DFT-PBEsol predicts that CuTaCo₂ intermetallic (P4/mmm, No. 123) has a density of states within about 0.2 eV of the Fermi level of 0.663 states/eV per atom, a mean Fermi velocity of 1.721 10⁵ m/s and a largest spin moment on one atom of 0.000 μB.
DFT-PBE gives TiCrCSi (R3m) (at 6 GPa) a lattice constant a of 2.924 Å, a lattice constant c of 18.72 Å, a density of 5.030 g/cm³, a mean distance to the nearest neighbour of 2.134 Å and a mean distance from the Cr site to its 3 nearest neighbours of 1.959 Å.
DFT (LDA) predicts that HfZr2TiSi4 (Pmm2) has a lattice constant a of 3.748 Å, a lattice constant b of 7.506 Å, a lattice constant c of 4.681 Å, a density of 6.572 g/cm³, a mean distance to the nearest neighbour of 2.646 Å and a shortest distance from Ti to its first shell of neighbours of 2.593 Å.
DFT-PBE gives ZrTaN2 (P-3m1) (remark: doubtful: it includes the strain energy of another functional's geometry) a formation energy of -1.11 eV per atom.